Calculated properties

Within DFT-PBEsol, AgBa3N (P63/mmc) is found to have a volume of 32.5 Å3/atom.

Within DFT-PBEsol, monoclinic ordered NiSi₀.₂₅Ge₀.₇₅ (Pm) (ε_biax = +2% in the (100) plane) is found to have a distance from germanium to the furthest atom in its first coordination sphere of 2.820 Å and an out-of-plane strain ε⊥ for the (100) orientation of -1.886 %.

Within EAM (force field), gamma titanium aluminide (+2% strain along the [100] axis, no transverse cell relaxation) is found to have a total energy per atom referenced to zero strain of 4.539 meV atom⁻¹ and an axial stress under uniaxial loading (tensile positive) of 4.152 GPa.

Within revPBE, orthorhombic B₂CoFe (Pmn2₁) (ε_biax = -1% in the (010) plane) is found to have a volume of 7.9 Å3/atom.